Calculated properties

Si-doped AlP (F-43m, 3.8×10²⁰ cm⁻³, 1.56% of Al sites substituted), neutral dopants in a periodic supercell, undoped r2SCAN lattice parameters, without SOC by LAK on r2SCAN geometries (remark: not checked against measurements) → Fermi level relative to the conduction band minimum 0.195 eV
substrate-free cubic CeO2 film (Fm-3m fluorite phase, (110) orientation, 8 cation layers), surface substitution 3 O → 2 N, coverage 1 per 42 Å² on each side by r2SCAN+rVV10 (remark: the same calculation in HSE06 missed its lab check; the k-mesh can miss a band edge) → IP (bulk VBM, average of both sides) 4.83 eV
single interstitial Co atom in a-TiSi2O6, most stable site in each amorphous cell, cell-averaged by r2SCAN+rVV10 on r2SCAN geometries (remark: not checked against measurements; a learned potential made the glass) → (3+/2+) CTL above the VBM 0.09 eV
clean a-Al2O3 surface, etch step CHF3(g) → CF2 (near the surface, with no covalent bond to it) + F (on 1 Al) + H (on 1 O) (CHF3 breaking its C-F bond), 1.11 nm² surface cell by r2SCAN+rVV10 (remark: not checked against measurements; one patch of a glass that a learned potential made) → adsorption energy ΔE_ads of the unreacted species (more negative = more strongly bound) -0.65 eV, reaction energy from separated reactants to product -0.32 eV
cubic Mg3CdTe4 (P-43m, no. 215), Co substitutional on Cd, ordered alloy by HSE06 (remark: spin-orbit coupling matters here, and is left out; less sure for a partly filled d or f shell; the host's gap may be too narrow; this method missed its lab check) → (0/1-) CTL above the VBM 2.29 eV, (0/1-) CTL below the CBM 0.46 eV
zinc-blende InAs (F-43m), Cl on As's site, charge +2 by HSE06 (partly with r2SCAN force constants) + T-matrix (remark: not checked against measurements; the defect's scattering is probably a little low; a charged defect's resonance can depend on the cell's size) → frequency of the lowest phonon-scattering resonance, sharp or broad, determined from scattering phase shifts 1.2 THz
3C-GaP, Cd substitutional on Ga paired with a P monovacancy, charge +2, atom: Ga with 3 P at 2.29 to 2.30 Å, 2.9 Å from the defect by r²SCAN → ground-state partial charge on gallium from Bader analysis 0.74 e, change in Ga Bader charge relative to the perfect crystal -0.06 e
ferroelectric orthorhombic HfO2, In substitutional on Hf, charge +1, spin 1, about C1 symmetry, nucleus: O with 2 Hf at 2.12 to 2.18 Å, 1 In at 2.33 Å and 1 O at 2.42 Å, with the most spin by r2SCAN on HSE06 geometries (remark: a lower, rearranged state exists; the electron may be partly the host's own; in a test radical the isotropic part was over 25% off the all-electron value) → isotropic hyperfine interaction with the oxygen-17 nucleus -39.3 MHz, anisotropic ¹⁷O hyperfine coupling constant b (A∥ = a + 2b) -47.7 MHz
rutile TiO2 (P42/mnm), vanadium (V, which isn't a vacancy) on Ti's site, charge 0, spin 1/2, about C2v symmetry, nucleus: Ti with 6 O at 1.94 to 1.98 Å, 3.58 Å from the atom with the most spin, mean of 4 alike by DD-PBE0 on HSE06 geometries (remark: hardly checked against measurements for such a metal; its structure isn't quite that of the measured centre) → A_iso(⁴⁷Ti) -2.34 MHz, dipolar hyperfine constant T for ⁴⁷Ti (A∥ = a_iso + 2T) -0.33 MHz
m-Hf0.5Zr0.5O2 (111) slab in vacuum (P21/c, 6 cation layers), Hf and Zr in alternate planes, bare, doped with 2 N for O and 1 O vacancy per 49 Å² cell, dopants in the second cation layer by r2SCAN+rVV10 (remark: not checked against measurements; includes a lasting rearrangement of the host) → mean N–cation coordination number 4, mean N–ligand bond length 2.150 Å, mean N Bader charge -1.69 e, nearest-neighbor N–N distance 2.75 Å, minimum N–oxygen vacancy separation 2.38 Å, mean Δ(bond vector) far from dopants 0.01 Å
V_O near the a-La2O3/a-SiO2 interface, a-La2O3 side, 1.8 Å from interface 1, site with 4 La nearest neighbors by HSE06 (remark: one site in one model) → total spin magnetisation in charge state 0 0.00 Bohr magnetons, minimum lanthanum–lanthanum separation across the vacancy in the 0 charge state 4.00 Å
CH3OH* on Ru(10-15) at an EtCp precoverage of 1.8 nm⁻², surface cell area 1.69 nm² by rev-vdW-DF2 → shortest interfacial O–Ru bond, adsorbate O to surface Ru 2.27 Å, length of the C–H bond in the adsorbed state 1.10 Å, length of the C–O bond in the adsorbed state 1.44 Å, length of the O–H bond in the adsorbed state 1.00 Å